Computed values

compound  symmetry  system  method  result
alpha-Si3N4  P31c  +3% shear strain between [1-100] and [0001]  DFT-PBE  average nearest-neighbor distance 1.739 Å; minimum distance from Si to its nearest neighbors 1.726 Å; largest Si–ligand distance in the first coordination shell 1.768 Å
Pb3Ge5  Pmm2  on the lattice of Sn3Ge5  DFT-r2SCAN  average nearest-neighbor distance 2.544 Å; mean Pb-site bond distance (CN = 4) 2.716 Å